{"compound": "CsKTi2O12I2", "space_group": "C2", "system": "under biaxial strain of +1.6% in the (001) plane", "method": "DFT-HSE06", "unit cell dimension a [Å]": 14.11, "lattice parameter b [Å]": 9.092, "c-axis length [Å]": 5.113, "density [g/cm^3]": 3.912, "mean NN distance [Å]": 2.000, "min. K–1NN distance [Å]": 2.931}
{"compound": "SnHg3S4", "space_group": "P-43m", "method": "DFT-HSE06", "unit cell dimension a [Å]": 6.060, "density [g/cm^3]": 6.334, "mean NN distance [Å]": 2.605, "min. Sn–1NN distance [Å]": 2.755, "longest center-to-vertex distance in the Sn coordination polyhedron [Å]": 2.755}
{"compound": "V2Sn", "space_group": "I4/mmm", "system": "under biaxial strain of +1.5% in the (001) plane", "method": "DFT-r2SCAN", "unit cell dimension a [Å]": 3.306, "c-axis length [Å]": 8.752, "density [g/cm^3]": 7.657, "mean NN distance [Å]": 2.666, "min. Sn–1NN distance [Å]": 2.772, "longest center-to-vertex distance in the Sn coordination polyhedron [Å]": 2.835}
{"compound": "SrYMg4Pt2", "space_group": "Amm2", "method": "DFT-r2SCAN", "unit cell dimension a [Å]": 8.267, "lattice parameter b [Å]": 4.215, "c-axis length [Å]": 10.58, "density [g/cm^3]": 5.983, "mean NN distance [Å]": 2.816}
{"compound": "RhAg3Cu4", "space_group": "P2/m", "method": "DFT-r2SCAN", "unit cell dimension a [Å]": 4.713, "lattice parameter b [Å]": 2.705, "c-axis length [Å]": 8.932, "density [g/cm^3]": 10.07, "mean NN distance [Å]": 2.627, "angle β between the conventional lattice vectors a and c [°]": 99.61}
{"compound": "V11Mo", "space_group": "Immm", "system": "-0.75% [010] uniaxial strain", "method": "DFT-r2SCAN", "unit cell dimension a [Å]": 4.229, "lattice parameter b [Å]": 5.946, "c-axis length [Å]": 12.79, "density [g/cm^3]": 6.775, "mean NN distance [Å]": 2.559, "min. V–1NN distance [Å]": 2.536}
{"compound": "Cs4ZnCdSb2H2", "space_group": "Pm", "system": "+1% [001] uniaxial strain", "method": "DFT-HSE06", "unit cell dimension a [Å]": 7.885, "lattice parameter b [Å]": 4.677, "c-axis length [Å]": 11.06, "density [g/cm^3]": 4.140, "mean NN distance [Å]": 2.599, "min. Cd–1NN distance [Å]": 1.868}
{"compound": "BiSbP2Te6", "space_group": "Cm", "system": "under biaxial strain of -3% in the (100) plane", "method": "r2SCAN+D3(BJ)", "unit cell dimension a [Å]": 14.86, "lattice parameter b [Å]": 3.982, "c-axis length [Å]": 10.11, "density [g/cm^3]": 6.470, "mean NN distance [Å]": 2.743, "min. Te–1NN distance [Å]": 2.537}
{"compound": "MgCd4Zn2Te7", "space_group": "Imm2", "method": "DFT-r2SCAN", "unit cell dimension a [Å]": 4.523, "lattice parameter b [Å]": 4.527, "c-axis length [Å]": 45.17, "density [g/cm^3]": 5.378, "mean NN distance [Å]": 2.758}
{"compound": "Pd2Pb", "space_group": "P63/mmc", "system": "+1% biaxial strain in the (0001) plane", "method": "DFT-r2SCAN", "unit cell dimension a [Å]": 4.706, "c-axis length [Å]": 5.709, "density [g/cm^3]": 12.74, "mean NN distance [Å]": 2.763, "min. Pd–1NN distance [Å]": 2.717, "longest center-to-vertex distance in the Pd coordination polyhedron [Å]": 3.069}
{"compound": "Y2FeC2", "space_group": "C2/m", "system": "+3% biaxial strain in the (001) plane", "method": "DFT-PBEsol", "unit cell dimension a [Å]": 11.09, "lattice parameter b [Å]": 5.120, "c-axis length [Å]": 6.506, "density [g/cm^3]": 5.446, "mean NN distance [Å]": 2.074, "min. C–1NN distance [Å]": 1.849}
{"compound": "Co3PdTe8", "space_group": "C2/m", "system": "+1.6% uniaxial strain along [010]", "method": "DFT-r2SCAN", "unit cell dimension a [Å]": 11.08, "lattice parameter b [Å]": 7.805, "c-axis length [Å]": 8.643, "density [g/cm^3]": 7.561, "mean NN distance [Å]": 2.562, "min. Co–1NN distance [Å]": 2.544}
{"compound": "AgNiS2", "space_group": "P63/mmc", "system": "under biaxial strain of +1.5% in the (0001) plane", "method": "DFT-r2SCAN", "unit cell dimension a [Å]": 3.410, "c-axis length [Å]": 14.19, "density [g/cm^3]": 5.362, "mean NN distance [Å]": 2.313, "min. Ag–1NN distance [Å]": 2.370, "longest center-to-vertex distance in the Ag coordination polyhedron [Å]": 2.370}
{"compound": "Mo2PtS6", "space_group": "C2/m", "system": "under an applied pressure of 6 GPa", "method": "r2SCAN+D3(BJ)", "unit cell dimension a [Å]": 14.75, "lattice parameter b [Å]": 3.271, "c-axis length [Å]": 6.593, "density [g/cm^3]": 6.225, "mean NN distance [Å]": 2.358, "mean Mo-site bond distance (CN = 6) [Å]": 2.418}
{"compound": "YAlGeO5", "space_group": "Pbam", "system": "under biaxial strain of +4.5% in the (010) plane", "method": "DFT-r2SCAN", "unit cell dimension a [Å]": 7.573, "lattice parameter b [Å]": 8.087, "c-axis length [Å]": 5.867, "density [g/cm^3]": 4.964, "mean NN distance [Å]": 1.907, "min. Y–1NN distance [Å]": 2.217}
{"compound": "In3Ga2BSb6", "space_group": "P3m1", "system": "+1% biaxial strain in the (11-20) plane", "method": "DFT-r2SCAN", "unit cell dimension a [Å]": 4.420, "c-axis length [Å]": 21.94, "density [g/cm^3]": 5.530, "mean NN distance [Å]": 2.636, "min. In–1NN distance [Å]": 2.774, "longest center-to-vertex distance in the In coordination polyhedron [Å]": 2.846}
{"compound": "Zr3TiS8", "space_group": "R-3m", "system": "at 1 GPa", "method": "HSE06+D3", "unit cell dimension a [Å]": 7.168, "c-axis length [Å]": 17.71, "density [g/cm^3]": 3.653, "mean NN distance [Å]": 2.477, "min. Zr–1NN distance [Å]": 2.532, "longest center-to-vertex distance in the Zr coordination polyhedron [Å]": 2.545}
{"compound": "LaGaO3", "space_group": "Pm-3m", "method": "DFT-HSE06", "unit cell dimension a [Å]": 3.873, "density [g/cm^3]": 7.334, "mean NN distance [Å]": 2.097, "experimental value": "LaGaO3 (perovskite, Pnma): density = 7.208 g/cm³ (from unit-cell volume)"}
{"compound": "Ti4Ni4GeSi3", "space_group": "Pm", "method": "DFT-PBEsol", "unit cell dimension a [Å]": 6.119, "lattice parameter b [Å]": 3.645, "c-axis length [Å]": 6.986, "density [g/cm^3]": 6.214, "mean NN distance [Å]": 2.386, "angle β between the conventional lattice vectors a and c [°]": 90.27}
{"compound": "SrAg2S2", "space_group": "I41/amd", "method": "DFT-HSE06", "unit cell dimension a [Å]": 6.160, "c-axis length [Å]": 12.81, "density [g/cm^3]": 5.023, "mean NN distance [Å]": 2.504, "min. S–1NN distance [Å]": 2.385, "longest center-to-vertex distance in the S coordination polyhedron [Å]": 2.385}
{"compound": "TaNbCo3Al3", "space_group": "P4mm", "system": "under biaxial strain of +2% in the (001) plane", "method": "DFT-r2SCAN", "unit cell dimension a [Å]": 3.921, "c-axis length [Å]": 7.245, "density [g/cm^3]": 7.925, "mean NN distance [Å]": 2.490, "min. Ta–1NN distance [Å]": 2.416, "longest center-to-vertex distance in the Ta coordination polyhedron [Å]": 2.416}
{"compound": "C10H6Cl2N2S2", "space_group": "P-1", "system": "under an applied pressure of 3 GPa", "method": "r2SCAN+D3(BJ)", "unit cell dimension a [Å]": 5.760, "lattice parameter b [Å]": 6.850, "c-axis length [Å]": 12.22, "density [g/cm^3]": 2.042, "mean NN distance [Å]": 1.298, "min. N–1NN distance [Å]": 1.294}
{"compound": "La3Y3P2As4", "space_group": "C2", "system": "-1.5% uniaxial strain along [010]", "method": "DFT-r2SCAN", "unit cell dimension a [Å]": 7.336, "lattice parameter b [Å]": 12.47, "c-axis length [Å]": 7.334, "density [g/cm^3]": 5.481, "mean NN distance [Å]": 2.933, "min. As–1NN distance [Å]": 2.929}
{"compound": "PtPd2Zn6", "space_group": "C2/m", "system": "under biaxial strain of -0.75% in the (001) plane", "method": "DFT-r2SCAN", "unit cell dimension a [Å]": 8.867, "lattice parameter b [Å]": 3.842, "c-axis length [Å]": 8.028, "density [g/cm^3]": 10.57, "mean NN distance [Å]": 2.580, "min. Pd–1NN distance [Å]": 2.565}